First-principles data

r2SCAN+rVV10 predicts that one Rh atom on an unsupported 1H-MoS2 monolayer in which a single Mo is replaced with Re (where it lands) (remark: this method missed its lab check) has a distance from the sheet's mid-plane of 2.63 Å. r2SCAN+rVV10 predicts that H2 adsorbed on hydroxylated monoclinic ZrO2(-111), with 4.5 bridging OH per nm², carrying the product of O-H* + Ru(EtCp)2 → O-Ru(EtCp)* + EtCpH (1.33 nm² cell) (remark: not checked against measurements; the precursor's own reaction is doubtful) has a molecular adsorption energy, E(surface + molecule) − E(surface) − E(molecule) of -0.19 eV. harmonic transition-state theory on rev-vdW-DF2 predicts that CH2CHCHCHCHCHCC* dissociation to CHCHCHCHCHCHCC* + H* at the (111) surface of copper (remark: this method missed its lab check on barriers) has a decadic logarithm of the forward rate coefficient in s⁻¹ at 200 °C of -0.3, a decadic logarithm of the forward rate coefficient in s⁻¹ at 300 °C of 2.0, a decadic logarithm of the forward rate coefficient in s⁻¹ at 400 °C of 3.6 and a log10 of the reverse rate coefficient in s⁻¹ per surface site at 300 °C, for unit coverages of the reacting species of 7.0. RPBE + transition-state theory with r2SCAN vibrations gives interstitial lutetium (Lu_i) in lutetium monosilicide [Cmcm] (remark: the same calculation in r2SCAN missed its lab check on diffusion in compounds; its lowest form is Lu on Si's site plus Si interstitial) a log₁₀ of the defect's own diffusivity parallel to c (cm²/s, not multiplied by defect concentration) at 300 °C of -15.8. PBE0-D3(BJ)//ωB97X-D3(BJ) gives the gas-phase dissociation Mg(OEt) → Mg + OEt (remark: not checked against measurements; a structure keeps a stray imaginary mode) a BDE at 0 K of 2.36 eV. r2SCAN+rVV10 predicts that the band of the C-C stretch of CH bonded to two C (mixed with the bend of CH bonded to two C; the 2nd highest in wavenumber of 4 such; one mode per cell) at the reacting site after the step O-H* + SiPh(OMe)3 → O-SiPh(OMe)2* + MeOH on α-cristobalite SiO2(101) surface with 4.9 single silanol groups per nm² (1.6 nm² cell) (remark: such values missed their lab check in r2SCAN+rVV10; the product may have lower forms) has a harmonic frequency of 1363 cm-1. detailed balance with unit sticking on optB88-vdW//rev-vdW-DF2 gives BH2Br adsorbed on the Mo (321) facet (remark: the same calculation in rev-vdW-DF2 missed its lab check on binding energies; some starts fell apart, so it may be short-lived) a log10 of the rate constant for desorption in s⁻¹ at 200 °C of -12.4, a log10 of the rate constant for desorption in s⁻¹ at 300 °C of -7.3 and a log10 of the rate constant for desorption in s⁻¹ at 400 °C of -3.8. CCSD(T)//ωB97X-D3(BJ) predicts that the gas-phase dissociative ionization e⁻ + BCl3(OH2) → BCl2(OH2)⁺ + Cl + 2 e⁻ (remark: not checked against measurements) has a 0 K thermochemical limit for the reaction of 10.63 eV. r2SCAN+rVV10 predicts that a free-standing (010) film of 4 cation layers cut from polar orthorhombic (Pca21) HfO2 (polar axis c, bare) (remark: not checked against measurements; it may have no barrier to the lower form; only metastable) has a tensile (+) or compressive (−) surface stress along the cell's 5.04 Å axis of -2.39 N/m, a surface stress τ transverse to the 5.04 Å unit-cell edge (τ > 0 tensile) of 1.02 N/m and a magnitude of the surface shear stress along the 5.04 Å cell edge of 0.01 N/m. r²SCAN predicts that an O atom (bonded to 1 In, 1 Ga and 1 Zn; 3.63 Å from the defect) at an O vacancy holding one H (charge +1; as H on metal; the missing O was bonded to 2 Ga and 1 Zn; nearest metals Ga at 1.9 Å, Zn at 2.7 Å, Ga at 3.1 Å, Zn at 3.2 Å and Ga at 3.3 Å) in a-InGaZnO4 at a low density of 5.24 g/cm³ (remark: such values missed their lab check; a learned potential made the glass) has a nuclear quadrupole coupling constant C_Q of ¹⁷O of 6.20 MHz and an asymmetry ηQ of the quadrupole coupling tensor of 0.31. rev-vdW-DF2 gives I substituting for one Si atom at a depth of 0.5 Å in Si-terminated tetragonal WSi2(112) (I relaxes off the site) (remark: this method missed its lab check on pure metals) an energy to replace one silicon atom with iodine, referred to gaseous HI less half a molecule of H2 and to solid silicon of -0.72 eV and an energy of segregation from the corresponding site 4.4 Å deep to this site (negative if favorable) of -4.74 eV. transition-state theory on RPBE//r2SCAN+rVV10 gives the etch step (*Ge)(*GeH)(*Si)Si(OH) + H2O(g) + H2O(g) → (*Ge)(*Si)Si(OH)2 + *GeH2 + H2O(g) (H2O breaking the Si-Ge dimer bond, with a second H2O as the proton's relay) on Si0.5Ge0.5(100) with Si–OH and Ge–H on every dimer, alternating between the two sides of the row (at the Si that starts bonded to O at 1.66, Si at 2.36, Ge at 2.40 and Ge at 2.46 Å, whose 2.46 Å bond breaks, 1.22 nm² cell) (remark: r2SCAN+rVV10 missed its lab check on barriers; a higher saddle may lie on the way; one random arrangement of the alloy) a log10 of the forward rate constant (s⁻¹) at 25 °C, starting from the adsorbed reactant of -10.6, a log10 of the forward rate constant (s⁻¹) at 250 °C, starting from the adsorbed reactant of -1.6 and a log10 of the forward rate constant (s⁻¹) at 600 °C, starting from the adsorbed reactant of 3.1. CCSD(T)//PBE0-D3(BJ) predicts that the gas-phase reaction SiH3(OtBu) → SiH3(OH) + Me2C=CH2 (remark: not checked against measurements) has a ΔH^‡(298 K), single step of 241.3 kJ/mol. r2SCAN+rVV10//rev-vdW-DF2 gives C6H6 adsorbed on Si-terminated C54-TiSi2(111) (remark: the same calculation in rev-vdW-DF2 missed its lab check on binding energies) a harmonic free energy of adsorption at 10 Pa and 200 °C of 0.61 eV, a harmonic free energy of adsorption at 10 Pa and 300 °C of 0.83 eV and a harmonic free energy of adsorption at 10 Pa and 400 °C of 1.04 eV. ωB97M-V/C-PCM//B3LYP-D4 with no outer waters and a literature proton hydration energy predicts that [SnCl3(OH)3]²⁻ + H⁺ + Cl⁻ ⇌ [SnCl4(OH)2]²⁻ + H2O in water (remark: not checked against measurements, and ωB97M-V/SMD's mean absolute error on binding constants is 8.1 log units) has a log K value for the reaction at 25 °C of 6.5. r2SCAN+rVV10 in VASP predicts that 1,3-dimethylimidazol-2-ylidene adsorbed on Ru(0001), with a quarter layer of O in hcp hollows (2×2) (coverage 0.99 per nm², intact) (remark: not checked against measurements; a bond of the surface opens) has an E_slab+ads − E_slab − E_ads,free of -2.83 eV.